Calculated properties

GGA-PBEsol predicts that ordered Ga0.25Al0.75N (Cm, monoclinic) (+0.5% biaxial strain in the (001) plane) has a hole mass (harmonic mean over directions) of 0.700 m_e, an energy relative to the unstrained cell of 0.590 meV/atom and a mean in-plane stress, positive in tension of 1.880 GPa. r²SCAN predicts that ordered InP0.25As0.75 (R3m, rhombohedral) (remark: doubtful: the gap is so narrow that the bands may be inverted) has a hole mass (harmonic mean over directions) of 0.056 m_e. PBE+D3(BJ) gives InGaS2 (P-6m2) a hole mass (harmonic mean over directions) of 0.353 m_e, a shear modulus (Hill average) of 18.97 GPa, a Young's modulus (Hill average) of 47.56 GPa, an elastic constant C11 of 89.73 GPa and an elastic constant C12 of 26.99 GPa. revTPSS gives Al2ScLaO6 (I-42m, tetragonal) a hole mass (harmonic mean over directions) of 1.006 m_e. SCAN gives ordered Ge0.25Si0.75O2 (Pmmm, orthorhombic) (-0.5% uniaxial strain along [001]) a hole mass (harmonic mean over directions) of 1.259 m_e. GGA-PBE predicts that Ge2COS (Cc, monoclinic) has a hole mass (harmonic mean over directions) of 1.636 m_e, a shear modulus (Hill average) of 35.43 GPa and a Young's modulus (Hill average) of 84.68 GPa. GGA-PBEsol gives Ta2AgLaO7 (I-4m2, tetragonal) (-3% uniaxial strain along [110], other dimensions held) (remark: doubtful) a hole mass (harmonic mean over directions) of 2.792 m_e. vdW-DF-C09 predicts that yttrium niobate (Cmmm, orthorhombic) has a hole mass (harmonic mean over directions) of 2.229 m_e. GGA-PBEsol predicts that a sheet of ordered W0.5Mo0.5Se2 (+1% biaxial strain in its plane) has a hole mass (harmonic mean over directions) of 0.513 m_e, an energy relative to the unstrained cell of 2.623 meV/atom and a mean in-plane stress, positive in tension of 1.417 N/m. LAK gives ZrGeO4 (Cmmm) a hole mass (harmonic mean over directions) of 1.750 m_e. RPBE gives AlScBi2O6 (P-6m2, hexagonal) a hole mass (harmonic mean over directions) of 1.487 m_e. GGA-PBEsol gives Ti2ZrSr3O9 (P-3m1, trigonal) (-1.5% biaxial strain in the (11-20) plane) a hole mass (harmonic mean over directions) of 1.187 m_e, an energy relative to the unstrained cell of 6.542 meV/atom and a mean in-plane stress, positive in tension of -5.442 GPa.